non-crystalline InGaZnO4, O atom (bonded to 2 In, 1 Ga and 1 Zn at 1.96 to 2.20 Å), defect-free, melt-quenched sample 7
functional: r2SCAN
remark: such values missed their lab check; a learned potential made the glass
quadrupole coupling C_Q of ¹⁷O: -3.20 MHz
field-gradient asymmetry η: 0.07